First-principles data

crystal & space group & system & method & remark & result \\
\hline
α-cristobalite SiO2(101) with 4.9 single silanols per nm² & - & gain peak (mostly the O-H stretch of weakly hydrogen-bonded OH bonded to Si; the higher in wavenumber of 2 such) in the infrared difference spectrum (after less before, reacting groups only, field normal to the surface, 20 cm-1 line width) of the step Ta-O-H* + HfCl4 → Ta-O-HfCl3* + HCl (earlier: TaCl5 binds at O-H and loses Cl as HCl, then H2O replaces the grafted group's Cl with OH, releasing HCl (four times)), 1.6 nm² cell & r²SCAN+rVV10 & not checked against measurements; the product may have lower forms & infrared intensity per cell of a single line as high as the gain peak 77 km/mol \\
one H2 molecule on free-standing monolayer 1H-MoS2 with two neighbouring S vacancies in the upper face & - & - & RPBE-D3(0) on r²SCAN+rVV10 geometries & r2SCAN+rVV10 missed its lab check on the few such cases measured; the molecule can also react with the sheet & upper-side physisorption energy E$_{ads}$, negative for binding -0.080 eV \\
wurtzite GaN & P6$_3$mc, #186 & Be substitutional on Ga next to the N vacancy, spin-polarized, total moment 0 μB at charge state +2 and 1 μB at charge state +1 & DD-r²SCAN & one charge is never the lowest (negative U); such values missed their lab check & photoluminescence linewidth at 0 K for recombination of a conduction-band electron with the defect in charge state +2 0.42 eV \\
bare MgO(100) & - & ordered monolayer of the sulfonic acid C18H38O3S (R-SO3H → RSO3* + H*, R = octadecyl, H* on a surface anion) & rev-vdW-DF2 & not checked against measurements; a small difference, which magnifies errors & ΔE per added molecule (3.25 → 3.79 molecules/nm², ΔE < 0 favorable) -1.5 eV; ΔE per added molecule (3.79 → 4.55 molecules/nm², ΔE < 0 favorable) -4.9 eV \\
hydroxylated β-Ga$_2$O$_3$ (010) with 5.8 on-top OH/nm² and 5.8 bridging OH/nm² & - & reaction O-H* + SiCl4 → O-SiCl3* + HCl (first ligand exchange), slab area 1.37 nm² per cell & r²SCAN+rVV10 & - & zero-point correction to E$_{TS}$ − E(separated reactants) 0.03 eV; ΔZPVE from isolated reactants to isolated products -0.11 eV \\
amorphous Ga-Zn oxide (Ga:Zn = 2:1) & - & Ga atom (bonded to 4 O at 1.79 to 1.92 Å) (the higher in coupling of 2 such), defect-free, quenched sample 7 & LAK on r²SCAN geometries & such values missed their lab check; a learned potential made the glass; the sign means little, as η is near 1 & ⁷¹Ga NMR quadrupolar coupling parameter C_Q -20.2 MHz \\
cubic GaAs & - & Zn substitutional on Ga next to the Ga vacancy, spin-polarized, total moment 0 μB at charge state -2 and 1 μB at charge state -3 & DFT (r2SCAN) & the same atoms are lower as another defect; the spin is unsure; the pair isn't bound at some charges; such values missed their lab check & relaxation energy in charge state -2, from the equilibrium geometry of charge state -3 0.05 eV; Huang-Rhys parameter for charge state -2, from the relaxed geometry of charge state -3 4.2; accepting-mode phonon energy ħΩ for charge state -2, along the -2/-3 configuration coordinate 9 meV; relaxation energy in charge state -3, from the equilibrium geometry of charge state -2 0.06 eV; Huang-Rhys parameter for charge state -3, from the relaxed geometry of charge state -2 4.7; accepting-mode phonon energy ħΩ for charge state -3, along the -2/-3 configuration coordinate 10 meV \\
additional calcium atom in the amorphous HfO$_2$ matrix & - & charge state q = +2, electron chemical potential at midgap, average over the cells' most stable sites & r²SCAN+rVV10 on r²SCAN geometries & not checked against measurements; a learned potential made the glass & solution energy relative to bulk Ca -4.22 eV; formation energy with μ_Ca set to the energy of an isolated Ca atom -6.45 eV \\
In-Zn-O in the amorphous phase (In:Zn at. ratio 1:3) & - & O atom (bonded to 1 In and 3 Zn; 3.10 Å from the defect) at two interstitial H from a split H2 (charge 0; as one H on metal and a hydroxyl; the metals nearest to either H are Zn at 1.6 Å, Zn at 1.7 Å, Zn at 2.5 Å, Zn at 2.5 Å and In at 2.7 Å) & DFT (r2SCAN) & not checked against measurements; a learned potential made the glass; includes a lasting rearrangement of the glass; with the core hole its sign may differ & initial-state ΔBE(O 1s) vs. the O mean in the defect-free film 0.09 eV; initial-state contribution to the O 1s binding energy shift, referenced to the same atom with no defect present 0.07 eV \\
orthorhombic Ta$_3$N$_5$ & - & Se substitutional on N, Wyckoff position 8f, coordinated by 3 Ta at 2.01 Å on average & DD-RSH-CAM & - & nearest-neighbour Se–N distance, charge state +5 1.82 Å; Se off-site displacement, q = +5 2.06 Å; nearest-neighbour Se–N distance, charge state +3 1.95 Å; Se off-site displacement, q = +3 1.54 Å; nearest-neighbour Se–Ta distance, charge state +1 2.46 Å; Se off-site displacement, q = +1 1.00 Å \\
cubic diamond (C) & - & substitutional W, spin-polarized, total moment 0 μB at charge state -2 and 1 μB at charge state -3 & DD-r²SCAN & an unsure charge correction; such values missed their lab check & relaxation energy in charge state -2, from the equilibrium geometry of charge state -3 0.35 eV; Huang-Rhys parameter for charge state -2, from the relaxed geometry of charge state -3 10; accepting-mode phonon energy ħΩ for charge state -2, along the -2/-3 configuration coordinate 35 meV; relaxation energy in charge state -3, from the equilibrium geometry of charge state -2 0.52 eV; Huang-Rhys parameter for charge state -3, from the relaxed geometry of charge state -2 16; accepting-mode phonon energy ħΩ for charge state -3, along the -2/-3 configuration coordinate 32 meV \\
p(2×2) asymmetric-dimer phase of clean Si$_{0.5}$Ge$_{0.5}$(100) & - & surface Ge atom (bonded to Si and 2 Ge, and to Si of the adsorbate; 0.4 Å below the adsorbate-free surface's top heavy atom) beside intact adsorbed Si2Cl6, coverage = 0.82/nm2 & r²SCAN on r²SCAN+rVV10 geometries & one random arrangement of the alloy; at best metastable, as a reacted form is lower & Q$_{Bader}$ of Ge (ground state) -0.10 e; QTAIM charge of Ge in the presence of the core hole, including the hole's charge -0.62 e \\
m-phase HfO$_2$ (P21/c) containing barium at 6.25% and tantalum at 12.5% of all cations & - & relaxed lattice parameters and positions (zero stress), one Hf$_{26}$Ta$_4$Ba$_2$O$_{64}$ SQS, no configurational averaging & r²SCAN+rVV10 & - & mean static k value at fixed strain 20.5; smallest principal static relative permittivity, strain-clamped 16.0; intermediate principal component of the static permittivity tensor (clamped) 21.2; greatest principal value of the static relative permittivity tensor at zero strain change 24.4 \\
O vacancy in amorphous In–Sb–O with a cation ratio In:Sb of 5:1 & - & mean over sites, Fermi level at the conduction band minimum, against ½O$_2$ & HSE06 (relaxed in HSE06) & a learned potential made the glass; not checked against measurements; some of its traps are shallow in r2SCAN, and may ionise in a larger cell; at some sites another trap is over 1 eV lower & defect formation energy E^f[X^q] for q = 0 3.04 eV \\
CoSi$_2$(111) (bare, Si-Co-Si termination) & - & surface Si atom (bonded to 3 Co and Si, and to Br and Ti of the adsorbate; level with the adsorbate-free surface's top heavy atom) beside reacted TiBr4 (split into Br3Ti (on Co and Si) and Br (on Co and Si)), coverage = 0.91/nm2 & r²SCAN on r²SCAN+rVV10 geometries & other products may be lower & Q$_{Bader}$ of Si (ground state) 0.69 e; QTAIM charge of Si in the presence of the core hole, including the hole's charge -0.24 e \\
an O vacancy with added NH near the interface of amorphous HfO2 on amorphous SiO2 & - & 5.5 Å into the amorphous SiO2 from interface 1 & HISS & one site in one model; not checked against measurements & binding energy (positive if bound) relative to a free NH radical, charge +2 before and after 2.79 eV; binding energy (positive if bound) relative to a free NH radical, charge +1 before and after 4.71 eV; binding energy (positive if bound) relative to a free NH radical, charge 0 before and after 4.74 eV; E$_{bind}$(NH) (relative to the isolated radical, Fermi energy at the VBM of amorphous HfO$_2$, positive if exothermic) 2.79 eV; E$_b$(NH) (free-radical reference, E$_F$ at mid-gap of a-HfO$_2$, positive if bound) 4.74 eV; NH binding energy in the n-type limit (ε$_F$ at the CBM of amorphous HfO$_2$, isolated-radical reference, positive means bound) 4.74 eV \\
cyclo[CH$_2$CH$_2$CH$_2$CH$_2$CH]* → cyclo[CH$_2$CH$_2$CH$_2$CHCH]* + H* on Hf/N-terminated HfN(100) & - & - & rev-vdW-DF2 & this method missed its lab check & forward activation barrier from the adsorbed reactant 0.98 eV \\
reaction Sc(Me-amd)Cp2* → Sc(CH3NC(CH3)NCH2)Cp2* + H* on Al/Sc-terminated Al3Sc(111) precovered with 15.3 Al per nm² & - & 2.03 nm² cell, Me-amd: N,N'-dimethylacetamidinate & harmonic transition-state theory on RPBE//rev-vdW-DF2 & the surface itself rearranges; the layer rearranges into a higher form than its reference, and a lower one may exist; only an estimate, as no saddle converged; may be too fast, as any rise to the separated fragments isn't counted; the reactant is unbound in this method, so this means little & log10(k$_f$/s⁻¹) at 200 °C -2.2; log10(k$_f$/s⁻¹) at 300 °C 0.3; log10(k$_f$/s⁻¹) at 400 °C 2.0 \\
Si vacancy with added H near the interface of SiO2 on Si0.75Ge0.25(001) strained to Si & - & depth in Si$_{0.75}$Ge$_{0.25}$ = 3.5 Å, relative to interface 1 & HISS & one site in one model; a nearby site is lower; a lower state of another sort isn't counted; includes a wider rearrangement of the stack; the defect moves or rebonds away from this site; not checked against measurements & detachment energy of hydrogen as a free atom, with the charge state staying at 0 3.84 eV; detachment energy of hydrogen as a free atom, with the charge state staying at -1 3.84 eV; hydrogen binding energy referenced to the free atom (Fermi energy at the Si$_{0.75}$Ge$_{0.25}$ valence-band maximum, positive if favourable) 3.84 eV; binding energy with respect to free atomic hydrogen for a mid-gap Fermi level in Si$_{0.75}$Ge$_{0.25}$ (positive means favourable) 3.84 eV \\
amorphous InGaZnO4 of low density (4.75 g/cm³) & - & O atom (bonded to 1 In, 1 Ga and 1 Zn; to 2 In, 1 Ga and 1 Zn without the defect; 2.24 Å from the defect) at an O vacancy (charge +2; the missing O was bonded to 1 In, 1 Ga and 2 Zn; nearest metals Zn at 1.9 Å, Ga at 2.2 Å, In at 2.6 Å, Zn at 2.7 Å and Zn at 3.0 Å) & LAK on r²SCAN geometries & such values missed their lab check; a learned potential made the glass; includes a lasting rearrangement of the glass & ¹⁷O NMR quadrupolar coupling parameter C_Q 4.94 MHz \\
amorphous phase of Al$_3$O$_3$N & - & one N2 molecule, at one cell's bottleneck, in a ring of 6 Al, 1 N and 5 O atoms, centred 0.91 Å from the nearest atom of the undisturbed glass, closest contact N to Al 2.17 Å & r²SCAN on r²SCAN+rVV10 geometries & not checked against measurements; a learned potential made the glass; bonds of the glass change; for the intact gas, which may also react with the glass & E$_a$ for permeation (highest transition state on the easiest route through the glass vs. the free gas) 5.25 eV; migration energy E$_m$ (deepest site to the peak of the lowest-barrier path across the glass) 3.14 eV \\
Ga-Zn-O in the amorphous phase (Ga:Zn at. ratio 1:5) & - & Ga atom (neighbours O at 1.83, 1.84, 1.85 and 1.90 Å; nearest metal Zn at 2.73 Å; 3.41 Å from the defect) at interstitial H (charge +1; as a hydroxyl; nearest metals Zn at 2.5 Å, Zn at 2.5 Å, Zn at 2.6 Å, Zn at 2.8 Å and Zn at 2.9 Å) & LAK ΔSCF on r²SCAN geometries & not checked against measurements; a learned potential made the glass; includes a lasting rearrangement of the glass; without the cell's charged background, about 0.2 eV higher per unit of positive charge & Ga 2p chemical shift in binding energy, referenced to the average of all Ga sites in the defect-free film 0.57 eV \\
CO$_2$_ads → CO_ads + O_ads on aluminum-terminated Ni$_2$Al$_3$(10$\bar{1}$1) & - & - & RPBE//rev-vdW-DF2 & not checked against measurements & energy change of the surface reaction, each species adsorbed on its own -0.63 eV \\
CoCp2 adsorbed on Ge(100)-(2×1), with one OH and one H on each dimer, and every OH on the same side of the row & - & coverage 0.78 per nm², intact & RPBE-D3//r²SCAN+rVV10 & not checked against measurements; the gap nearly closes, so it's sensitive to the cell and method & E$_{ads}$ (negative for stable adsorption) -0.67 eV \\
Mo(110), with half a layer of O in threefold hollows (2×1) & - & surface O atom (bonded to 3 Mo, and to Ti of the adsorbate; 0.1 Å above the adsorbate-free surface's top heavy atom; one of 2 alike) beside intact adsorbed Ti(NMe2)4, coverage 0.89 per nm² & PBEsol ΔSCF on r²SCAN+rVV10 geometries & its lab check passed, but had no case like this; at best metastable, as a reacted form is lower & O 1s core-level binding energy relative to E$_F$ (calibrated against one experimental peak) 530.65 eV \\
α-Al$_2$O$_3$(0001) (hydroxylated, bridging OH: 15.3 nm⁻²) & - & band of the Hf-O stretch of OH bonded to Hf (one mode per cell) at the reacting site after the step O-H* + O-Hf(OH)3* → (O)2Hf(OH)2* + H2O (earlier: HfCl4 binds at O-H and loses Cl as HCl, then H2O replaces the grafted group's Cl with OH, releasing HCl (three times)), supercell cross-section 1.4 nm² & DFT (PBEsol) & the product may have lower forms & mean length of the bonds involved in the stretch 1.964 Å \\
monoclinic ZrO$_2$ & P2$_1$/c, #14 & vanadium substitutional on Zr, charge +2, spin 1/2, about C1 symmetry, nucleus: Zr with 7 O at 2.03 to 2.23 Å, 2.22 Å from the atom with the most spin & DD-PBE0 on HSE06 geometries & not checked against measurements; a lower, rearranged state exists & C$_Q$(⁹¹Zr) -35.3 MHz \\
4H-SiC & P6$_3$mc, #186 & vanadium substitutional on Si next to a native C interstitial, 4H polytype, charge +2, spin 1/2, on the quasi-cubic site of Si, about Cs symmetry, nucleus: Si with 4 C at 1.86 to 1.92 Å, 3.55 Å from the atom with the most spin, mean of 2 alike & r²SCAN on HSE06 geometries & - & net spin within the atom's Voronoi cell 0.033 electrons \\
a-In–Ga–Zn–O with cation ratio In:Ga:Zn = 10:1:1 & - & O atom (bonded to 4 In at 2.11 to 2.27 Å) (the lower in coupling of 2 such), pristine, quenched model 5 & LAK on r²SCAN geometries & such values missed their lab check; a learned potential made the glass & ¹⁷O NMR quadrupolar coupling parameter C_Q 1.46 MHz \\
reaction Rh(EtCp)(cod)* + O* → Rh(cyclo[CH2CH2CHCHCH2CHCHCH])(EtCp)* + OH* on Rh(100) & - & cod: 1,5-cyclooctadiene & harmonic transition-state theory on rev-vdW-DF2 & this method missed its lab check on barriers; a bond is so stretched that an adsorbate may be little more than its pieces; a lower path, on which other bonds change too, may exist & log10 of the reverse rate coefficient in s⁻¹ per surface site at 300 °C, for unit coverages of the reacting species -16.5 \\
silicon nitride wet-etch step in which water, aided by H$_3$PO$_4$, cleaves the Si–N bond of SiF$_2$-NH in the ring cluster model SiF$_2$NH(SiH$_2$NH)$_3$ in aqueous solution & - & with 3 extra explicit water molecules and 1 M etchant, via an associative route & ωB97M-V/SMD//B3LYP-D4 & this method missed its lab check & electronic energy of INT3 (adduct) relative to the separated reactants -74.3 kJ/mol; electronic energy ΔE of transition state 4 (H transfer) with respect to the free reactants -55.9 kJ/mol; relative electronic energy of intermediate 4 (adduct, separated reactants = 0) -102.7 kJ/mol; electronic energy of the fifth transition state relative to the separated reactants (2 H transfers) -98.1 kJ/mol; electronic energy of adduct intermediate I5 measured from the separated-reactant limit -123.1 kJ/mol; electronic energy of the sixth transition state relative to the separated reactants (3 H transfers) -64.9 kJ/mol \\
Ag & Fm$\bar{3}$m, #225 & Te solute atom at an Ag lattice site, coherent TB on (111),, relative to the bulk site & RPBE on rescaled r²SCAN geometries (VASP) & not checked against measurements & E$_{seg}$ (hexagonal stacking, 0.0 Å from the fault midplane) -0.019 eV; relative energy of the site with local cubic stacking at a distance of 2.4 Å from the middle of the fault -0.017 eV \\